Calculated properties

Crystal, Case, Theory, Remark, Vertical level above valence band of amorphous Si3N4 (charge +1 to 0) [eV], Relaxation energy after the vertical transition (charge +1 to 0) [eV], Mass-weighted displacement ΔQ between the charge states (+1/0) [amu^½ Å]
interstitial O atom in the vicinity of the SiO2/Si3N4 interface, "2.9 Å inside a-Si3N4 from interface 1, Si coordination number 2 (q = +1) and 2 (q = -2)", HSE06, one site in one model; the glass itself may hold the carrier; includes a wider rearrangement of the stack; this method missed its lab check, 1.57, 1.09, 1.5